DFT results

When CrFeGa2 (space group P4/mmm) (+2.4% uniaxial strain along [110], other dimensions held) is calculated with MACE-MPA-0 (machine-learned potential), the ΔE vs. the undeformed cell is 4.221 meV/atom and the uniaxial stress (tension positive) is 4.015 GPa.
When nickel(II) chromate (space group Cmcm, #63) (ε_[100] = -1%, uniaxial) is calculated with CHGNet 0.3.0 (machine-learned potential), the ΔE vs. the undeformed cell is 0.338 meV/atom and the uniaxial stress (tension positive) is -0.890 GPa.
When Bi3AlO6 (space group R3, #146) (ε_biax = +1.5% in the (0001) plane) is calculated with PBE, the ΔE vs. the undeformed cell is 3.714 meV/atom and the avg. in-plane stress (+ = tension) is 2.881 GPa.
When Fe2Co2PtNi (space group P4mm, #99) (ε_biax = -1.2% in the (001) plane) is calculated with MACE-MPA-0 (machine-learned potential), the ΔE vs. the undeformed cell is 1.169 meV/atom and the avg. in-plane stress (+ = tension) is -1.247 GPa.
We ran PET-MAD-S 1.6 (machine-learned potential) on Cu6InBi (space group Pmm2) (+3% biaxial strain in the (001) plane) and found that its ΔE vs. the undeformed cell is 8.403 meV/atom and its avg. in-plane stress (+ = tension) is 2.953 GPa.
We ran r2SCAN+D3(BJ) on LiBGeO4 (space group I-4) (-1.2% biaxial strain in the (001) plane) and found that its ΔE vs. the undeformed cell is 1.227 meV/atom and its avg. in-plane stress (+ = tension) is -1.660 GPa.
When MgCd3Zn4O8 (space group P3m1) (-2% biaxial strain in the (0001) plane) is calculated with MACE-MPA-0 (machine-learned potential), the ΔE vs. the undeformed cell is 5.492 meV/atom and the avg. in-plane stress (+ = tension) is -3.204 GPa.
When tantalum(V) oxide (space group Cm, #8) (ε_[001] = +3%, uniaxial) is calculated with MACE-MPA-0+D3(BJ) (machine-learned potential), the ΔE vs. the undeformed cell is 10.06 meV/atom and the uniaxial stress (tension positive) is 8.311 GPa.
We ran PBEsol on a sheet of GeSe (-2% biaxial strain in its plane) and found that its ΔE vs. the undeformed cell is 8.775 meV/atom and its mean in-plane 2D stress (positive = tensile) is -1.729 N/m.
We ran MACE-MPA-0 (machine-learned potential) on TiV4Si3 (space group I4/mcm, #140) (ε_biax = -1.2% in the (001) plane) and found that its ΔE vs. the undeformed cell is 4.940 meV/atom and its avg. in-plane stress (+ = tension) is -5.026 GPa.
We ran PBE+D3(BJ) on MoSTe (space group R3m, #160) ((0001)-plane biaxial strain: +3.6%, cell clamped out of plane) and found that its ΔE vs. the undeformed cell is 32.81 meV/atom and its avg. in-plane stress (+ = tension) is 6.900 GPa.
When Hg2MgSTe2 (space group Imm2, #44) (ε_[100] = +1%, uniaxial) is calculated with MACE-MPA-0 (machine-learned potential), the ΔE vs. the undeformed cell is 0.461 meV/atom and the uniaxial stress (tension positive) is 0.454 GPa.
When NaAg3Li4S4 (space group P-43m, #215) ((001)-plane biaxial strain: +2%, cell clamped out of plane) is calculated with LDA, the ΔE vs. the undeformed cell is 5.401 meV/atom and the avg. in-plane stress (+ = tension) is 2.357 GPa.
We ran r2SCAN on ordered Ba0.5Sr0.5Zr0.5Ti0.5O3 (space group F-43m, #216) (ε_biax = +2% in the (001) plane) and found that its ΔE vs. the undeformed cell is 11.18 meV/atom and its avg. in-plane stress (+ = tension) is 6.658 GPa.
When a two-dimensional (2D) nanosheet of antimony(III) sulfide (under an in-plane biaxial strain of +1%) is calculated with SCAN, the ΔE vs. the undeformed cell is 1.246 meV/atom and the mean in-plane 2D stress (positive = tensile) is 1.062 N/m.
When BaHfFe2Si2 (space group P4mm, #99) (ε_biax = +0.8% in the (100) plane) is calculated with SevenNet-0 (machine-learned potential), the ΔE vs. the undeformed cell is 0.811 meV/atom and the avg. in-plane stress (+ = tension) is 0.783 GPa.
We ran MACE-MPA-0 (machine-learned potential) on CrNiAs (space group P-62m) (-2.4% biaxial strain in the (0001) plane) and found that its ΔE vs. the undeformed cell is 10.98 meV/atom and its avg. in-plane stress (+ = tension) is -5.704 GPa.
When Sc3InGa2N6 (space group P3m1) (-3.6% biaxial strain in the (0001) plane, other dimensions held) is calculated with r2SCAN+rVV10+SOC, the ΔE vs. the undeformed cell is 53.60 meV/atom and the avg. in-plane stress (+ = tension) is -23.84 GPa.
When B1 silver monochloride (ε_biax = +1% in the (001) plane) is calculated with PET-OMat-S (machine-learned potential), the ΔE vs. the undeformed cell is 0.435 meV/atom and the avg. in-plane stress (+ = tension) is 0.314 GPa.
We ran PET-MAD-S 1.6 (machine-learned potential) on Mo2CuNiAl8 (space group P4/mmm, #123) (ε_biax = -2.4% in the (100) plane) and found that its ΔE vs. the undeformed cell is 10.96 meV/atom and its avg. in-plane stress (+ = tension) is -4.353 GPa.
We ran SevenNet-0 (machine-learned potential) on Hf2Ru2AsP (space group P-6) (+1% biaxial strain in the (0001) plane) and found that its ΔE vs. the undeformed cell is 1.384 meV/atom and its avg. in-plane stress (+ = tension) is 1.472 GPa.
We ran PET-MAD-S 1.6 (machine-learned potential) on Sr2TlAsI2 (space group P-6m2, #187) (ε_biax = +2.25% in the (0001) plane) and found that its ΔE vs. the undeformed cell is 4.831 meV/atom and its avg. in-plane stress (+ = tension) is 0.805 GPa.
When W2MoO9 (space group Cmmm) (+3.6% biaxial strain in the (001) plane) is calculated with PBEsol (remark: doubtful), the ΔE vs. the undeformed cell is 50.70 meV/atom.
When K2NaCl3 (space group P-3m1, #164) (ε_biax = -2.4% in the (0001) plane) is calculated with r2SCAN+D3(BJ), the ΔE vs. the undeformed cell is 3.892 meV/atom and the avg. in-plane stress (+ = tension) is -0.834 GPa.